Within DFT (PBEsol), CuGaW₂O₆ (space group R3, no. 146) (-0.8% equibiaxial strain in (0001)) is found to have a DOS within ~0.2 eV of EF of 0.489 states/eV per atom, an E_strain of 1.307 meV per atom and an average in-plane normal stress (+ tensile, − compressive) of -2.635 GPa.
LaY₃Ag₄Te₈ (space group P1, no. 1) was studied in optB88-vdW (remark: doubtful: it includes the strain energy of another functional's geometry), where its enthalpy of mixing ΔH_mix from the P212121 end members YAgTe₂ and LaAgTe₂ equals 2.681 meV per atom.
Zr₂VGa₃ (space group R3̄m, no. 166) was studied in hybrid DFT (HSE06), where its net spin moment equals 0.29 μB/atom.
Within DFT (LDA), Ca₆Se₅ (space group C2/m, no. 12) (remark: doubtful: it includes the strain energy of another functional's geometry) is found to have a ΔHf of -1.85 eV atom⁻¹.